{"formula": "K2RuTaO6", "sg": "P4/mmm", "xc": "r2SCAN", "largest local moment [μ_B]": 1.25, "volume magnetization μ_0M [T]": 0.00, "min(E_non-FM) − E_FM [meV per magnetic atom]": -219}
{"formula": "MgS2O7", "sg": "P21", "xc": "r2SCAN", "density ρ [g cm⁻³]": 2.48, "formation energy ΔE_cp relative to the most competing phases [meV per atom]": -68, "cohesive energy [eV per atom]": 4.54}
{"formula": "SiCl2", "sg": "Pnma", "xc": "r²SCAN+rVV10", "density ρ [g cm⁻³]": 2.02, "formation energy ΔE_cp relative to the most competing phases [meV per atom]": 75, "cohesive energy [eV per atom]": 3.66}
{"formula": "Li4IrO4", "sg": "Pmmm", "xc": "HSE06", "formation energy [eV per atom]": -1.45}